DFT results

r²SCAN predicts that Ba8Cu3Pd3Zn2 (P1) has an atomic volume of 32.9 Å3/atom.

r²SCAN gives AgAuGa2Se4 (I-4) (+2.25% uniaxial strain along [100]) (remark: doubtful: this method may have relaxed the cell to another structure than the given one) an atomic volume of 24.8 Å3/atom.